DFT results

KLiAu2S2 (Amm2), +1.6% biaxial strain in the (001) plane | DFT (PBE) (remark: without LO-TO splitting) | top zone-centre optical mode: 320 cm-1
ZrSnSi8C10 (R3m, No. 160) | PET-MAD-S 1.6 (machine-learned potential) | average volume per atom: 11.5 A^3/atom